Calculated properties

BaIn₁₁Sn intermetallic [No. 12]
functional: r2SCAN meta-GGA
n(Ba 5p) per atom summed over filled states: 6.0
occupied Ba 5p band center relative to the Fermi level: -14.47 eV
n(In 5s) per atom summed over filled states: 1.3
occupied In 5s band center relative to the Fermi level: -4.74 eV
n(In 5p) per atom summed over filled states: 1.8
occupied In 5p band center relative to the Fermi level: -3.44 eV

calcium zinc bismuth nitride (Ca₂ZnBiN) [No. 123]
functional: r2SCAN meta-GGA
n(N 2p) per atom summed over filled states: 4.8
occupied N 2p band center relative to the Fermi level: -2.94 eV